First-principles data

Within PET-OMat-S (machine-learned potential), Mg4Rh2SnGe [P-6m2] is found to have a bulk modulus of 86 GPa.
IrCo3Ni2 [P3m1] was studied in PET-OMat-S (machine-learned potential), where its bulk modulus equals 196 GPa.
ordered Ba0.5Sr0.5CaZnN2 [Amm2] was studied in DFT-PBEsol, where its bulk modulus equals 70 GPa.
Within EAM (force field), Fe3Pt2Pd [P4/mmm] is found to have a bulk modulus of 197 GPa.
Y2Cu2O5 [C2/m] was studied in MACE-MPA-0 (machine-learned potential), where its bulk modulus equals 132 GPa.
Within PET-OMat-S (machine-learned potential), Re3Fe3AlGa [Fmmm] is found to have a bulk modulus of 194 GPa.
CaMg2CdSe4 [I4/mmm] was studied in DFT-r2SCAN, where its bulk modulus equals 63 GPa.
Within MACE-MPA-0+D3(BJ) (machine-learned potential), U2S3OCl4 [R3m] is found to have a bulk modulus of 21 GPa.
Sc3Rh2Pt [P4/mmm] was studied in DFT-PBEsol, where its bulk modulus equals 152 GPa.
Within DFT-r2SCAN, MgAl2S4 [I-42m] is found to have a bulk modulus of 48 GPa.
Within DFT-PBEsol, MnNiF6 [R-3] is found to have a bulk modulus of 37 GPa.
Within DFT-r2SCAN, Cs2KInF4 [Cm] is found to have a bulk modulus of 20 GPa.
Within rVV10, HfTaSe [P4/nmm] is found to have a bulk modulus of 71 GPa.
ordered CdS0.5Se0.5 [I-42d] was studied in Stillinger-Weber (force field), where its bulk modulus equals 57 GPa.
W2S3Te [C2/m] was studied in PET-OMAD-S+D3(BJ) (machine-learned potential), where its bulk modulus equals 75 GPa.
In3Au2Sb3P2 [C2/m] was studied in MACE-MPA-0 (machine-learned potential), where its bulk modulus equals 57 GPa.